DFT results

Crystal & Space group & Method & Remark & Energy of mixing from Tl2ZrCl4Br2 and Tl2ZrCl4I2 in the C2/m structure [meV/atom] \\
\hline
BrCl₄ITl₂Zr & Cm, #8 & rSCAN & doubtful: it includes the strain energy of another functional's geometry & 2.555 \\